Simulation summary

1. pristine W(110), H2O adsorbed on a full inhibitor layer of 3-hexyne (bound by hexyne → C6H9* + ½ H2; 3.4 per nm²), simulation cell cross-section 1.48 nm²: r2SCAN+rVV10 change in the cell's dipole moment on adsorption (positive if its positive end points outward) 0.11 e Å, change in work function on adsorption -0.13 eV, zero-point correction to the adsorption energy 0.10 eV, harmonic entropy of adsorption (250 °C, 1 bar) -159 J/(mol K)
2. a-SiO2 in the dried state (surface concentration of free OH: 1.4/nm²) with Si sites that are strained and exposed, B2H6 adsorbed, simulation cell cross-section 1.45 nm²: r2SCAN+rVV10 (remark: one patch of a glass that a learned potential made; the slab has a lower form) change in the cell's dipole moment on adsorption (positive if its positive end points outward) 0.03 e Å, zero-point correction to the adsorption energy 0.02 eV, harmonic entropy of adsorption (250 °C, 1 bar) -113 J/(mol K)
3. bare Mo(110), H2 adsorbed on a full inhibitor layer of (dimethylamino)trimethylsilane (bound by SiMe3(NMe2) → SiC5H14N* + ½ H2; 2.0 per nm²), 1.54 nm² cell: r2SCAN+rVV10 change in the cell's dipole moment on adsorption (positive if its positive end points outward) 0.09 e Å, change in work function on adsorption -0.11 eV, zero-point correction to the adsorption energy 0.07 eV, harmonic entropy of adsorption (250 °C, 1 bar) -111 J/(mol K)
4. Cu2O(100) with 5.6 bridging OH per 100 Å² (model for the native oxide on copper), bis(cyclopentadienyl)ruthenium adsorbed, simulation cell cross-section 1.43 nm²: r2SCAN+rVV10 change in the cell's dipole moment on adsorption (positive if its positive end points outward) 0.38 e Å, zero-point correction to the adsorption energy 0.02 eV, harmonic entropy of adsorption (250 °C, 1 bar) -160 J/(mol K)
5. amorphous Ta2O5 surface with an OH density of 4.7 nm⁻², trimethoxy(propyl)silane adsorbed, simulation cell cross-section 1.27 nm²: r2SCAN+rVV10 (remark: one patch of a glass that a learned potential made; the slab has a lower form) change in the cell's dipole moment on adsorption (positive if its positive end points outward) 0.02 e Å, zero-point correction to the adsorption energy 0.10 eV, harmonic entropy of adsorption (250 °C, 1 bar) -259 J/(mol K)
6. amorphous Al2O3 surface with an OH density of 7.2 nm⁻², SiH3Cl adsorbed, simulation cell cross-section 1.11 nm²: r2SCAN+rVV10 (remark: includes a surface proton's move; one patch of a glass that a learned potential made; the slab has a lower form) change in the cell's dipole moment on adsorption (positive if its positive end points outward) -0.16 e Å, zero-point correction to the adsorption energy 0.11 eV, harmonic entropy of adsorption (250 °C, 1 bar) -168 J/(mol K)
7. clean TiN(100) surface, SiH3(NSi2H6) adsorbed, simulation cell cross-section 1.16 nm²: r2SCAN+rVV10 change in the cell's dipole moment on adsorption (positive if its positive end points outward) -0.19 e Å, change in work function on adsorption 0.26 eV, zero-point correction to the adsorption energy 0.07 eV, harmonic entropy of adsorption (250 °C, 1 bar) -240 J/(mol K)
8. pristine Ru(0001), 1-octanethiol adsorbed, simulation cell cross-section 1.57 nm²: r2SCAN+rVV10 (remark: crowded by its periodic images) change in the cell's dipole moment on adsorption (positive if its positive end points outward) 1.01 e Å, change in work function on adsorption -1.17 eV, zero-point correction to the adsorption energy -0.08 eV, harmonic entropy of adsorption (250 °C, 1 bar) -233 J/(mol K)
9. a-Si3N4 with 4.3 NH2/nm² and 4.3 NH/nm², tetrakis(dimethylamido)molybdenum adsorbed, simulation cell cross-section 1.16 nm²: r2SCAN+rVV10 (remark: one patch of a glass that a learned potential made; the reference surface relaxed to a lower form; the slab has a lower form) change in the cell's dipole moment on adsorption (positive if its positive end points outward) 0.03 e Å, zero-point correction to the adsorption energy 0.03 eV, harmonic entropy of adsorption (250 °C, 1 bar) -204 J/(mol K)
10. bare tetragonal W2N(001), of the β-Mo2N type, (dimethylamino)trimethylsilane adsorbed, simulation cell cross-section 1.46 nm²: r2SCAN+rVV10 (remark: the slab has a lower form) change in the cell's dipole moment on adsorption (positive if its positive end points outward) 0.80 e Å, change in work function on adsorption -0.98 eV, zero-point correction to the adsorption energy 0.03 eV, harmonic entropy of adsorption (250 °C, 1 bar) -226 J/(mol K)
11. bare cubic TaN(100), distorted, MoF6 adsorbed, 1.54 nm² cell: r2SCAN+rVV10 (remark: a structure isn't fully relaxed; the ideal slab's distortion is peculiar to this cell) change in the cell's dipole moment on adsorption (positive if its positive end points outward) -1.21 e Å, change in work function on adsorption 1.45 eV, zero-point correction to the adsorption energy 0.03 eV, harmonic entropy of adsorption (250 °C, 1 bar) -200 J/(mol K)
12. pristine Cu(111), trichloro(propyl)silane adsorbed, simulation cell cross-section 0.88 nm²: r2SCAN+rVV10 change in the cell's dipole moment on adsorption (positive if its positive end points outward) 0.22 e Å, change in work function on adsorption -0.44 eV, zero-point correction to the adsorption energy -0.02 eV, harmonic entropy of adsorption (250 °C, 1 bar) -174 J/(mol K)
13. Si(100)-(2×1), with one H on each dimer atom, SiH2I2 adsorbed, 1.18 nm² cell: r2SCAN+rVV10 change in the cell's dipole moment on adsorption (positive if its positive end points outward) -0.07 e Å, zero-point correction to the adsorption energy 0.01 eV, harmonic entropy of adsorption (250 °C, 1 bar) -173 J/(mol K)
14. amorphous HfO2 surface with an OH density of 6.7 nm⁻², dicarbonyl(cyclopentadienyl)(ethyl)ruthenium adsorbed, simulation cell cross-section 1.19 nm²: r2SCAN+rVV10 (remark: one patch of a glass that a learned potential made) change in the cell's dipole moment on adsorption (positive if its positive end points outward) 0.17 e Å, zero-point correction to the adsorption energy 0.04 eV, harmonic entropy of adsorption (250 °C, 1 bar) -198 J/(mol K)
15. (0001)-oriented 4H-SiC whose topmost Si atoms each carry one chemisorbed H, MoO2Cl2 adsorbed, simulation cell cross-section 0.98 nm²: r2SCAN+rVV10 (remark: on the hexagonally stacked one of this polytype's two terraces) change in the cell's dipole moment on adsorption (positive if its positive end points outward) -0.10 e Å, zero-point correction to the adsorption energy 0.01 eV, harmonic entropy of adsorption (250 °C, 1 bar) -157 J/(mol K)